DFT results

Within r²SCAN on r²SCAN+rVV10 geometries, a surface Ir atom (bonded to 9 Ir, and to O of the adsorbate; 1.2 Å below the adsorbate-free surface's top heavy atom) beside adsorbed atomic O on Ir(111) surface with a 1/4 ML (2×2) oxygen overlayer in fcc hollow sites (θ = 0.98 nm⁻²) is found to have a ground-state Bader charge of Ir of 0.19 e and a final-state Bader charge of Ir, including the core-hole charge of 0.03 e.